Crystal & Symmetry & System & Method & Mean atomic volume [Å^3/atom] \\
\hline
Pt$_3$S$_3$TeSe$_2$ & Cm & +1.6% (001) biaxial strain & DFT-PBEsol & 20.8 \\
TaAlSi & P21/m & +0.75% biaxial strain in the (010) plane & DFT-r2SCAN & 15.5 \\
Ni$_7$PdPtCo$_3$ & Fmmm & - & DFT-r2SCAN & 11.5 \\
Co$_2$BeSi & P4/mmm & - & DFT (LDA) & 9.1 \\